Calculated properties

formula; symmetry; case; method; remark; result
MnIr2In4; R-3m, rhombohedral; -; vdW-DF-cx; not the ground state; "density of electronic states g(E) within roughly 0.2 eV on either side of the Fermi level 0.346 states/eV per atom; spin polarization around the Fermi energy -31.50 %; highest spin magnetic moment among all atomic sites 3.523 Bohr magnetons"
CrFePt2; C2/m, monoclinic; -; r²SCAN; -; "density of electronic states g(E) within roughly 0.4 eV on either side of the Fermi level 0.984 states/eV per atom; spin polarization around the Fermi energy 9.28 %; highest spin magnetic moment among all atomic sites 3.164 Bohr magnetons"
Ta2O5; C2/m, monoclinic; +1.6% uniaxial strain along [001]; r²SCAN; doubtful: it relaxed to a cell whose proportions differ from the given one's by over 8%; m_e* 0.76 m₀
SrZn3Ga; I4mm, tetragonal; -; r²SCAN; -; "lattice parameter a 4.350 Å; unit-cell parameter c 10.61 Å; volumetric mass density 5.848 g/cm³; mean NN distance 2.719 Å; min. Ga–1NN distance 2.565 Å; maximum distance from Ga to its first-shell neighbors 2.569 Å"
BiN2F5; Immm, orthorhombic; +1.5% biaxial strain in the (100) plane; HSE06+D3; -; "theoretical minimum vertical band gap 4.692 eV; energy relative to the unstrained structure -0.596 meV per atom; half-trace of the in-plane stress tensor (compression negative) 0.200 GPa"
CaZrN2; R-3m, rhombohedral; P2/m order with 50% unlike pairs; PBEsol; -; configurational energy (R-3m ordering taken as zero) 0.000 meV per atom
In4Hf2WO12; P1, triclinic; -; PET-MAD-S 1.6 (machine-learned potential); -; volume per atom 12 Å³/atom
Ni6Au2SnPb11; Pm; -; PBEsol; -; volume per atom 22 Å³/atom
MnPd5As; P4/mmm, tetragonal; -3% biaxial strain in the (001) plane, other dimensions held; r²SCAN; not the ground state; theoretical band gap 0.0 eV
Fe2Co2Ni3; Cmmm, orthorhombic; -; r²SCAN; -; "density of electronic states g(E) within roughly 0.2 eV on either side of the Fermi level 0.499 states/eV per atom; spin polarization around the Fermi energy -41.57 %; highest spin magnetic moment among all atomic sites 2.972 Bohr magnetons"
Hf2NiSi2; C2/m; +1.2% biaxial strain in the (001) plane; r²SCAN; -; "density of electronic states g(E) within roughly 0.2 eV on either side of the Fermi level 0.490 states/eV per atom; energy relative to the unstrained structure 3.519 meV per atom; half-trace of the in-plane stress tensor (compression negative) 3.144 GPa"
YGaBr6; Fm-3m, cubic; -; LDA; -; theoretical minimum vertical band gap 0.908 eV
Zr4Ni; I4/mmm; -; SevenNet-0 (machine-learned potential); -; wavenumber of the lowest-lying optical phonon at the Brillouin zone centre (negative if imaginary) 60.57 1/cm
VIrRhCo; Pmmm, orthorhombic; at 4 GPa; SevenNet-l3i5 (machine-learned potential); -; volume per atom 13 Å³/atom
Hf3VRh4; I4/mmm, tetragonal; -; PBEsol; -; ΔE_f -0.6 eV per atom
Re3Ir; Pm-3m; on the lattice of Mn3Ir; SevenNet-0 (machine-learned potential); -; bulk modulus B 1032 GPa
CsAuSe2; P4/mbm, tetragonal; -; AK13; doubtful; directionally averaged hole effective mass (harmonic mean) 1.682 m₀
Hf6SnBi2; P-62m, hexagonal; -; AM05; -; volume per atom 22 Å³/atom
Ge4SeTe3; Pm; at 6 GPa; PBEsol; -; volume per atom 23 Å³/atom
NbWMn2; Fm-3m, cubic; -; r²SCAN; -; "density of electronic states g(E) within roughly 0.2 eV on either side of the Fermi level 0.634 states/eV per atom; average Fermi velocity 3.856 10⁵ m/s"
NbCu7; Fm-3m, cubic; +1.6% biaxial strain in the (001) plane, other dimensions held; PBEsol+DMFT; -; "maximum PM-phase persistent d-shell moment 1.124 Bohr magnetons; instantaneous d-shell moment (maximum over sites) 2.058 Bohr magnetons"
Ru2VO6; P42/mnm, tetragonal; -; HSE06; doubtful: it includes the strain energy of another functional's geometry; ΔE_f -1.4 eV per atom
orthorhombic KNbO3; -; -; vdW-DF3-opt1; -; theoretical band gap 1.9 eV
ordered Al0.25In0.75Se; P1, triclinic; P1 order with 50% unlike pairs; r²SCAN+D3(BJ); -; configurational energy (Cm ordering taken as zero) -9.823 meV per atom